Calculated properties

Ta diffusion along the [1-210] symmetric tilt boundary with a (10-12) boundary plane in hcp Ru was studied in RPBE (remark: the same calculation in r2SCAN missed its lab check), where its Ta–V pair migration energy along [1-210] (Ru sites) equals 2.27 eV and its Ta–V pair migration energy along [10-1-1] (Ru sites) equals 2.79 eV.